DFT results

r2SCAN predicts that SrMo2Ge2C (P4/mmm) has an unscreened plasma energy of the conduction electrons of 3.54 eV, a smallest principal Drude plasma energy ħω_p of 2.10 eV, a lowest plasmon energy of 17.45 eV, a solar-weighted absorptance of an optically thick sample of 48 %, a VLT (10 nm film) of 24 % and a hyperbolic spectral bandwidth Δ(ħω) of 0.05 eV. r2SCAN shifted to the HSE06 gap gives Li14Mn2S9 (P-3) a long-wavelength refractive index of 1.95, an ε_∞ of 3.81, a RI at 589 nm of 2.01, a long-wavelength refractive-index anisotropy of 0.006, an optical birefringence at 589 nm of 0.007 and an Abbe coefficient of 25. r2SCAN predicts that BaCaNi4Si2 (P-6m2) has an elastic shear modulus of 33.7 GPa, an elastic modulus of 89.2 GPa, a lateral contraction ratio ν of 0.32, a crystallographic density D_x of 5.34 g cm⁻³, a bulk modulus of 81.4 GPa and an A^U of 3.3. r2SCAN+rVV10 gives Cs3RbK2I6 (C2/m) an average Cs Bader charge of 0.81 e, an average Rb Bader charge of 0.82 e, an average K Bader charge of 0.84 e and an average I Bader charge of -0.82 e. r2SCAN gives NdPS4 (I41/acd) a bulk modulus divided by modulus of rigidity of 1.90, a compressional wave velocity of 4.45 km s⁻¹, a transverse speed of sound of 2.48 km s⁻¹, an average speed of sound of 2.76 km s⁻¹, a Debye characteristic temperature of 283 K and a κ_L,min of 0.62 W m-1 K-1. r2SCAN+rVV10 gives Cs6MgCl8 (Fm-3m) an average QTAIM atomic volume of Cs of 38.7 Å³, an average QTAIM atomic volume of Mg of 5.9 Å³ and an average QTAIM atomic volume of Cl of 36.3 Å³. r2SCAN predicts that CaInF5 (Immm) has an average QTAIM atomic volume of Ca of 13.0 Å³, an average QTAIM atomic volume of In of 10.9 Å³ and an average QTAIM atomic volume of F of 17.8 Å³. r2SCAN predicts that MgTi2Pt3 (P4/mmm) has a cell volume per atom of 15 Å³ per atom. r2SCAN predicts that ZrFe2SiP (I4mm) has a calculated band gap E_g of 0.0 eV. r2SCAN predicts that TaNbNiPd (P4mm) has an EFG tensor eigenvalue V_zz for Pd of -3.08 ×10²¹ V/m², an EFG asymmetry parameter η at the Pd site of 0.00, a magnitude of the Pd quadrupole coupling constant of 49.2 MHz and a frequency of the uppermost Pd NQR line of 14.8 MHz. r2SCAN+rVV10 predicts that C16H24O6 (P-1) has a 2p orbital population per C atom (occupied states) of 2.8, a centre of gravity of the occupied C 2p states with respect to the top of the valence band of -4.82 eV, a 1s orbital population per H atom (occupied states) of 0.7, a centre of gravity of the occupied H 1s states with respect to the top of the valence band of -4.95 eV, a 2p orbital population per O atom (occupied states) of 4.5 and a centre of gravity of the occupied O 2p states with respect to the top of the valence band of -4.36 eV. r2SCAN gives SrAu4Bi (F-43m) a σ_abs/V for a small spherical nanoparticle in water at λ = 400–700 nm of 14 μm²/μm³ and a σ_abs/V for a small spherical nanoparticle in water at λ = 700–1350 nm of 3.5 μm²/μm³. r2SCAN gives Mg8NiPt2 (C2/m) an E_form of -0.4 eV atom⁻¹. r2SCAN predicts that SrPtCu2 (R3m) has a Sr 4d partial density of states at the Fermi level per eV per Sr atom of 0.36, a Pt 5d partial density of states at the Fermi level per eV per Pt atom of 0.26 and a Cu 3d partial density of states at the Fermi level per eV per Cu atom of 0.12. r2SCAN gives Rh2ZrIn (Fm-3m) an unscreened plasma energy of the conduction electrons of 4.35 eV, a lowest plasmon energy of 13.82 eV, a solar-weighted absorptance of an optically thick sample of 51 %, a VLT (10 nm film) of 34 % and an average interband contribution to Im(ε) in the 800–2500 nm range of 17. r2SCAN predicts that KBiCu2F8 (I422) has a calculated band gap E_g of 2.2 eV.